According to r2SCAN, Sn2PdNi5 (space group I4/mmm) has a calculated band gap of 0.0 eV.
At the HSE06 level, TiMo (space group Fd-3m) shows a calculated band gap of 0.0 eV.
According to r2SCAN, Nb2Ge (space group P-62m) has a calculated band gap of 0.0 eV. As measured, Nb2Ge (phase not stated) has a band gap of 0 eV (a metal, no gap).
According to HSE06, CsNaLi2Sn2S4 (space group Cm) has a calculated band gap of 2.1 eV.
At the DD-RSH-CAM level, BeCsBrCl2 (space group Cc) shows a calculated band gap of 8.5 eV.
According to HSE06, RuOsSb4 (space group P2/m) has a calculated band gap of 0.6 eV.
At the HSE06 level, Ru7Rh (space group Fm-3m) shows a calculated band gap of 0.0 eV.
According to HSE06, Mg4SbPN6 (space group Cm) has a calculated band gap of 3.5 eV.